DFT results

[r²SCAN] Pd6InGe [P4/mmm]: computed band gap = 0.0 eV
[r2SCAN+U shifted to the HSE06 gap] AgCoF6Ir [#163]: onset of direct absorption at 1 per μm = 4.27 eV, computed onset above band gap = 0.45 eV, onset of direct absorption at 10 per μm = 5.22 eV, direct absorption at 589 nm = 0.00 per μm, efficiency of an ideal solar cell 0.5 μm thick by direct absorption = 0.0 %
[r²SCAN] Nb6RuZn [#139]: interband ε2 (3 eV) = 19, interband ε2 (5 eV) = 12
[r²SCAN] Sr3Ac2N4 [C2/m]: field gradient Vzz (Ac) = -80.5 ×10²¹ V/m², field gradient's asymmetry (Ac) = 0.35